Computed values

P4/nmm bismuth oxybromide (001) covered by Cm InGa3N4 (010) [wurtzite (11-20)] by r2SCAN+rVV10 → work of separation 0.527 J m⁻², shortest film–substrate distance 2.73 Å, interfacial dipole 0.593 eV